PBEsol gives Ac$_2$SeTeF$_2$ (space group #164) a direction-averaged hole mass m$_h$ (harmonic mean) of 0.460 m0, an isotropic shear modulus μ (Hill approximation) of 41.44 GPa, a Hill-averaged Young's modulus of 105.1 GPa, a c$_{11}$ of 145.4 GPa and a c$_{12}$ of 65.50 GPa.